First-principles data

compound & case & method & remark & TS energy vs. gas-phase reactant [eV] \\
\hline
CH$_3$CH$_2$I(ads) → CH$_3$CHI(ads) + H(ads) on Rh(111) at a PF$_3$ precoverage of 3.0 nm⁻² & simulation cell of 1.01 nm² in the surface plane & r2SCAN+rVV10//rev-vdW-DF2 & the same calculation in rev-vdW-DF2 missed its lab check on clean surfaces' barriers; the barrier may be too high, as the path starts above the reactants' lowest state; any barrier to entering the layer is left out; only an estimate, as no saddle converged; the slab's lower magnetic state isn't used; a reactant or product has no intact minimum; further bonds break past the saddle & -0.89 \\
CH$_3$CH$_2$I(ads) → CH$_2$CH$_2$I(ads) + H(ads) on Mo(110) at a (CH$_3$)$_3$CN precoverage of 2.9 nm⁻² & simulation cell of 1.75 nm² in the surface plane & r2SCAN+rVV10//rev-vdW-DF2 & the same calculation in rev-vdW-DF2 missed its lab check on clean surfaces' barriers; the barrier may be too high, as the path starts above the reactants' lowest state; the path may rise further; any barrier to entering the layer is left out; only an estimate, as no saddle converged; further bonds break past the saddle & -0.38 \\
reaction Ru(acac)2(CO)2* → Ru(acac)2(CO)* + CO* on Ru(10-15) precovered with 1.2 acac per nm² & 1.69 nm² cell, acac: acetylacetonate & r2SCAN+rVV10//rev-vdW-DF2 & the same calculation in rev-vdW-DF2 missed its lab check on clean surfaces' barriers; any barrier to entering the layer is left out & -3.21 \\